BaCu2F8 (C2) was studied in r2SCAN, where its electrons per atom (filled shells, Ba 5p) equals 6.0, its band centre from the valence band top (filled shells, Ba 5p) equals -9.55 eV, its electrons per atom (filled shells, Cu 3d) equals 8.8, its band centre from the valence band top (filled shells, Cu 3d) equals -2.49 eV, its electrons per atom (filled shells, F 2p) equals 5.6 and its band centre from the valence band top (filled shells, F 2p) equals -2.66 eV.

Na8AmSi6O18 (R-3m) was studied in r2SCAN, where its electrons per atom (filled shells, O 2p) equals 5.2 and its band centre from the valence band top (filled shells, O 2p) equals -3.17 eV.